DFT results

RhIrO4 (Cmmm) by r²SCAN => d ln M/d ln V 3.01, hydrostatic bulk modulus 271 GPa
cubic Li₃(NH₃)₁₂AsSe₄ (I-43m, No. 217) by r2SCAN+rVV10 => average Bader charge of Li 0.89 e, average Bader charge of As 0.67 e, average Bader charge of N -1.20 e, average Bader charge of H 0.39 e, average Bader charge of Se -0.72 e